When MgPtAu₂ (I4̄m2, No. 119) is calculated with r2SCAN meta-GGA, the reflectivity (450 nm) is 53 %, the reflectivity (550 nm) is 59 %, the reflectivity (633 nm) is 63 % and the reflectivity (650 nm) is 63 %.